| compound | symmetry | case | functional | result | experiment |
|---|---|---|---|---|---|
| KSbS3 | P21 | - | r2SCAN meta-GGA | shear modulus 9 GPa; Young's modulus 22 GPa | - |
| Ag39Te4 | P-42m | - | r2SCAN+rVV10 | formation energy 0.02 eV per atom | - |
| trigonal Ir$_{3}$Si$_{2}$ | P$\bar{3}$m1 | H at an interstitial site (H$_\text{i}$) | r2SCAN meta-GGA | binding energy of one added H atom -0.80 eV; volume that one added H atom takes up 2.2 Å³; change of the cell's net moment with one H atom added 0.00 μB | - |
| orthorhombic PdTa$_{6}$Te | Cmcm | - | r2SCAN meta-GGA | theoretical band gap 0.00 eV | - |
| orthorhombic Be$_{3}$MgTe$_{4}$ | Pmn2$_{1}$ | - | r2SCAN+rVV10 | shear modulus 29 GPa; Young's modulus 75 GPa | - |
| trigonal Pt$_{2}$Te | P$\bar{3}$m1 | - | r2SCAN+D4 | density 13.69 g/cm³; energy above competing phases 149 meV/atom; states at Fermi level 0.33 per eV per atom | - |
| monoclinic IrO$_{16}$Sc$_{3}$V$_{4}$ | C2/m | - | r2SCAN+U | shear modulus 49 GPa; Young's modulus 125 GPa | - |
| La3RuSbSiO2Cl | P4/nmm | - | r2SCAN+rVV10 | bulk modulus 83 GPa | - |
| PtGa3Te | R-3m | (0001) surface | r2SCAN+D4 | work function 4.59 eV | - |
| KSr2YPtZn3 | P3m1, trigonal | - | r2SCAN meta-GGA | mean surface energy of the equilibrium shape 0.37 J/m²; share of the equilibrium shape on its main form of face 62 %; flatness of the equilibrium shape 3.28; elongation of the equilibrium shape 1; sphericity of the equilibrium shape 0.73; formation energy of a 5 nm particle -0.344 eV per atom | - |
| wolframite-type MnMoO$_{4}$ | - | - | r2SCAN+U | density 5.20 g/cm³; energy above competing phases -78 meV/atom | MnMoO4 (C2/m): density = 4.05 g/cm³ |
| Co6GeB2 | Immm | interstitial H | r2SCAN meta-GGA | binding energy of one added H atom -0.08 eV; volume that one added H atom takes up 1.6 Å³; change of the cell's net moment with one H atom added -0.70 μB; net moment lost on adding one H atom 0.70 μB | - |